DFT results

- Co-Ni-Ga compound CoNi₂Ga [P4/mmm, No. 123]: LDA density of states within about 0.4 eV of the Fermi level 1.258 states/eV per atom, spin polarisation near the Fermi level -45.87 %, largest spin moment on one atom 1.071 μB, magnetocrystalline anisotropy (positive for an easy axis) 0.064 meV/atom, magnetocrystalline anisotropy per volume (positive for an easy axis) 0.937 MJ/m³, orbital moment of the most magnetic element 0.089 μB
- Ti4MoAl3 [I4/mmm]: HSE (remark: doubtful: the average over energy may be far from the value at the Fermi level itself, and can even change the other way) density of states within about 0.4 eV of the Fermi level 0.585 states/eV per atom
- Co-Al compound CoAl₃ [P4₂/mnm, No. 136], neutral point defect v_Al (2-fold site), simulation box of 32 atoms: r²SCAN density of states within about 0.4 eV of the Fermi level 0.320 states/eV per atom
- Nb₁₂Al₅SiC₆ [P6̄2m, No. 189]: vdW-DF-C09 density of states within about 0.4 eV of the Fermi level 0.374 states/eV per atom
- La-Rh-Ga compound LaRhGa [P6₃/mmc, No. 194], neutral point defect v_Rh, simulation box of 24 atoms: HSE density of states within about 0.4 eV of the Fermi level 0.632 states/eV per atom
- Zr3Ti2N5 [I4/mmm], neutral Ti-on-Zr antisite (site 2 of 2), 50-atom cell: HSE density of states within about 0.4 eV of the Fermi level 0.339 states/eV per atom
- In3Se4 [R-3m], Lu substituting for In (6-fold site), 1 in 12: rVV10 density of states within about 0.4 eV of the Fermi level 0.248 states/eV per atom
- W-Al compound WAl₁₂ [Im3̄, No. 204]: HSEsol+SOC density of states within about 0.4 eV of the Fermi level 0.260 states/eV per atom
- La-Pd-Zn-Ga compound LaPd₄Zn₇Ga [Cm, No. 8], closely spaced impurity pair: GGA-PBEsol density of states within about 0.4 eV of the Fermi level 0.455 states/eV per atom, interaction energy of the pair (negative for attraction) -0.064 eV
- ordered Ba₀.₅Ca₀.₅Au [P4/mmm, No. 123], point defect Zr_Ca, sublattice concentration 1/8: r2SCAN+SOC density of states within about 0.4 eV of the Fermi level 0.659 states/eV per atom
- VW3Cr4 [P4/mmm], Ti substituting for V, 1 in 4: r²SCAN density of states within about 0.4 eV of the Fermi level 0.566 states/eV per atom
- InGaAsSb [P4mm, No. 99], point defect Se_As, sublattice concentration 1/8: r²SCAN density of states within about 0.4 eV of the Fermi level 0.341 states/eV per atom
- ordered Ta₀.₃₇₅Nb₀.₆₂₅ [P4/mmm, No. 123], neutral point defect v_Ta (site 2 of 2), simulation box of 32 atoms: r²SCAN density of states within about 0.4 eV of the Fermi level 1.316 states/eV per atom
- La-Ni-In-Ga compound La₂Ni₄InGa₃ [P4̄m2, No. 115], neutral point defect La_Ga (4-fold site), simulation box of 30 atoms: optPBE-vdW density of states within about 0.4 eV of the Fermi level 0.749 states/eV per atom
- Ru6NiCu2Al5 [P4mm], Fe substituting for Ru (site 3 of 6), 16.7% Fe: LDA density of states within about 0.4 eV of the Fermi level 0.940 states/eV per atom, spin polarisation near the Fermi level -4.17 %, net spin moment of the cell 0.436 μB, largest spin moment on one atom 0.360 μB
- W₃VS₆Se₂ [Imm2, No. 44], point defect P_S (next to 3 W), sublattice concentration 1/12: HSE12s density of states within about 0.4 eV of the Fermi level 0.286 states/eV per atom